First-principles data

## MgCoGe2 (Pbam), no spin
r²SCAN results
heat of formation: -0.06 eV per atom

## SrMg₂Ge₂ (I4/mmm)
r²SCAN results
heat of formation: -0.53 eV per atom

## LiW2N4H3 (R3m)
vdW-DF3-opt2 results
heat of formation: -0.64 eV per atom

## Ti₂AlSi₃ (Amm2)
r²SCAN results
heat of formation: -0.55 eV per atom

## Pb2Pt3O8 (R-3m)
r²SCAN results
heat of formation: -0.83 eV per atom

## HAsO₂ (P2₁/c)
r2SCAN+D4 results
heat of formation: -1.17 eV per atom

## TlI (P6₃/mmc)
r2SCAN+rVV10 results
heat of formation: -0.70 eV per atom
experiment: TlI (orthorhombic, Cmcm): formation enthalpy -123 kJ/mol (298 K)

## Hf3TaN5 (Cm)
r²SCAN results
heat of formation: -1.69 eV per atom